{"formula": "PbFBr", "case": "ultrathin sheet", "xc": "PET-OMAD-S (machine-learned potential)", "mean 2D Young's modulus [N/m]": 43.86}
{"formula": "zirconium dioxide", "case": "ultrathin sheet", "xc": "r2SCAN meta-GGA", "mean 2D Young's modulus [N/m]": 159.6}
{"formula": "thorium nitride iodide", "case": "ultrathin sheet", "xc": "PBEsol+U", "mean 2D Young's modulus [N/m]": 127.7}